3R-MoSe2 in R3m, sheet, 4 layers / LDA / hole effective mass (harmonic mean over directions) 0.882 m_0
monoclinic TaHfSe4 in C2/m, 2D form, N = 2 layers / LDA (remark: doubtful) / density of states N(E) averaged over approximately E_F ± 0.2 eV 0.396 states/eV per atom
D022 vanadium trialuminide in I4/mmm / PBE (remark: doubtful) / density of states N(E) averaged over approximately E_F ± 0.2 eV 0.206 states/eV per atom
monoclinic NbAsP in C2/m, Cl atom occupying a P lattice site, substituted fraction x = 1/12 / LDA / density of states N(E) averaged over approximately E_F ± 0.4 eV 0.233 states/eV per atom
tetragonal SnSi4Ge5 in I-4m2, neutral Si self-interstitial, 30-site supercell, all Δμ = 0 relative to the elemental phases / PBE / defect formation energy 3.43 eV
BiSbS3 in Cm, sheet, 1 layer / PBE+D3 (remark: doubtful) / E_vac − E_VBM 6.25 eV
LiAg2 in P2/m, (001) surface, 13.5 Å film / r2SCAN / surface formation energy 0.78 J m-2
orthorhombic MoWGeSi3 (010) surface in Amm2, film thickness 4.6 Å / PBE / work function φ 4.37 eV
Sc3SbAs2Se3Te6, 2D form / PET-MAD-S 1.6 (machine-learned potential) / formation energy from the elements -0.80 eV atom⁻¹
cubic NiSi2 (nickel disilicide) in Fm-3m / PBE / density of states N(E) averaged over approximately E_F ± 0.2 eV 0.303 states/eV per atom / mean Fermi velocity ⟨v_F⟩ 6.837 10⁵ m/s
tetragonal CoMnLi2As2 (001) surface in P-4m2, film thickness 18.7 Å / PW91 (remark: doubtful) / magnetic moment per atom 0.20 Bohr magnetons per atom
trigonal Zn2SSe in P3m1, Ga atom occupying a Zn lattice site (next to 3 S and 1 Se), substituted fraction x = 1/18 / PBE+D3(BJ) (remark: doubtful) / total magnetization of the cell 0.316 Bohr magnetons / highest spin moment of any atom 0.140 Bohr magnetons
GeBiSbTe4 in R3m, neutral Sb vacancy, 28-atom cell / LDA / calculated maximum gap around the Fermi energy 0.215 eV / calculated energy gap between occupied and unoccupied states 0.000 eV [measured: undoped GeBiSbTe4 (trigonal, R-3m): band gap 0.2 eV]
hcp Ag in P63/mmc, (10-10) surface, 12.4 Å film / EAM (force field) / surface formation energy 0.66 J m-2 [measured: Ag (Fm-3m): mean surface energy 1.14 J/m² (crystal-vapor)]
tetragonal CdZnTe2 in P-4m2 / Stillinger-Weber (force field) / atomic volume 31.1 A^3/atom
wurtzite carborundum (10-10) surface, 10.7 Å thick hydrogen-passivated film / PBE / EA 2.19 eV
PdPt, (101)-cut slab, approx. thickness: 14 Å, orientation: {111} (parent cubic basis), substitution: Co for outermost Pt / PBEsol / density of states N(E) averaged over approximately E_F ± 0.2 eV 1.538 states/eV per atom / degree of spin polarisation around E_F -36.38 % / highest spin moment of any atom 2.129 Bohr magnetons
trigonal TiSiC2 in P3m1, N atom occupying a C lattice site (site 2 of 6), substituted fraction x = 1/24 / r2SCAN / total magnetization of the cell 0.996 Bohr magnetons / highest spin moment of any atom 0.104 Bohr magnetons
trigonal ZnMgO2 in P3m1, neutral Zn vacancy, biaxially strained by -1% in the (0001) plane, cell of 36 atoms / PBE / average displacement of first-nearest-neighbor atoms away from the defect site 0.231 angstrom / greatest distance moved by any host atom 0.350 angstrom
monoclinic Sn3Cu2Ag10Sb in Pm, neutral Ag vacancy (site 7 of 10), 32 atoms/cell / r2SCAN / average displacement of first-nearest-neighbor atoms away from the defect site -0.079 angstrom / greatest distance moved by any host atom 0.670 angstrom
rhombohedral TlNaO2 in R-3m, N atom occupying an O lattice site, substituted fraction x = 1/14 / WC (remark: doubtful: it includes the strain energy of another functional's geometry) / ΔE_sub 4.31 eV
hexagonal WP (tungsten monophosphide) in P-6m2, (11-20)-oriented surface, film thickness 6.4 Å / PBEsol / surface formation energy 2.60 J m-2
rhombohedral Pb5SSe2Te2 (11-20) surface in R3m, film thickness 6.6 Å / r2SCAN / surface formation energy 0.44 J m-2
cubic KRb2AsF6 in Fm-3m / PBEsol / formation energy from the elements -2.51 eV atom⁻¹